| Compound | Symmetry | Case | Method | Remark | net magnetization [Bohr magnetons per atom] | measured |
|---|---|---|---|---|---|---|
| MnCr3Si4 | R3, no. 146 | - | PBE | doubtful | 0.35 | - |
| TaPb2FeO6 | Fm-3m, no. 225 | constrained to the ScPb2TaO6 lattice | PBE | - | 0.50 | - |
| Fe2CS | Pmc2_1, no. 26 | - | PBE | - | 0.18 | - |
| AlNiFeRu | F-43m, no. 216 | - | PBE | - | 1.02 | - |
| NiCoFe2 | P4/mmm, no. 123 | under 5 GPa | PBEsol | doubtful | 1.92 | - |
| MnZrSi2 | Immm, no. 71 | - | PBE | - | 0.27 | - |
| MnAl2F9 | Cmcm | - | PBE+U | - | 0.33 | - |
| W3Cr2Si3 | Cmcm | - | PBE | - | 0.00 | - |
| VHfS4 | P-6m2, no. 187 | biaxial ε∥ = -0.8%, (0001) plane | PBE+D3(BJ) | - | 0.13 | - |
| spinel cobalt orthotitanate | Fd-3m, no. 227 | - | PBE | - | 0.86 | - |
| Ba2FeSnO6 | P4/mmm | - | PBE | - | 0.37 | - |
| Mn2BiNa3O6 | Fddd, no. 70 | - | PBE+U | - | 0.00 | - |
| MoVSeTe3 | - | sheet, ε_biax = +1.2% in plane | PBE | - | 0.15 | - |
| Ge2VSbTe5 | P3m1, no. 156 | biaxial ε∥ = +1.6%, (0001) plane | r²SCAN | - | 0.24 | - |
| ordered MnPS1.5Se1.5 | R3, no. 146 | biaxial ε∥ = +1%, (0001) plane | rev-vdW-DF2 | - | 0.00 | - |
| CdCrSTe | P3m1, no. 156 | ε_[1-100] = +1%, uniaxial | r²SCAN | - | 0.97 | - |
| PdCoB | Fmmm, no. 69 | - | PBEsol | - | 0.30 | - |
| Al3Co6TaTi2 | Pmm2, no. 25 | biaxial ε∥ = +1.5%, (001) plane | PBEsol | - | 0.05 | - |
| TaRuBa2O6 | P4/mmm, no. 123 | biaxial ε∥ = +3.6%, (001) plane | PBEsol | - | 0.12 | - |
| CoMnLi2As2 | P-4m2, no. 115 | ε_[100] = +0.8%, uniaxial | PBE | doubtful | 0.25 | - |
| Pb2RuTaO6 | Pmm2 | - | PBEsol | - | 0.06 | - |
| VHf | P-6m2, no. 187 | - | PBEsol | - | 0.54 | - |
| ferric oxide | R-3c, no. 167 | +2% axial strain along [11-20] at fixed cross-section | PBE | - | 0.40 | unstrained Fe2O3 (α (hematite), R-3c): saturation moment per atom 0.002 μB (in a saturating field, along perpendicular to [111], weak ferromagnetic moment of canted antiferromagnet) |
| ordered Mg0.5Cd0.5MnO2 | Pm, no. 6 | - | PBE | - | 1.24 | - |
| BaVS3 | P63/mmc | on the lattice of BaZrS3 | HSE06+D3(BJ) | - | 0.20 | - |
| ordered Ba0.5Sr0.5RuO3 | Fm-3m, no. 225 | under biaxial strain of -1.5% in the (111) plane, other dimensions fixed | LDA | - | 0.19 | - |
| Mn3Ba2As2O2 | I4/mmm, no. 139 | - | HSEsol | not the ground state | 1.08 | - |
| InCo4Ge | P-6m2, no. 187 | - | BLYP | - | 0.64 | - |
| Ni2CoW | Pmmm, no. 47 | - | PBEsol | not the ground state | 0.00 | - |
| Pd3Mn3AsP2 | P-6, no. 174 | - | LDA | - | 1.01 | - |
| Fe2RuBiO6 | R3, no. 146 | under 5 GPa | RPBE | not the ground state | 0.68 | - |
| FePtNi6 | Fm-3m | -1% biaxial strain in the (111) plane | PBE | - | 0.86 | - |